Simulation summary

Task: estimate the r2SCAN result for cubic intermetallic Zr₇Sn (Fm-3m, no. 225).
Answer: plasma frequency 4.24 eV, rms Fermi velocity 3.44 ×10⁵ m/s and resistivity times mean free path 10.4 ×10⁻¹⁶ Ω m²

Task: estimate the r2SCAN+U result for LiCoAsO4 (Pnma).
Answer: distance to the next valence band of its spin 0.00 eV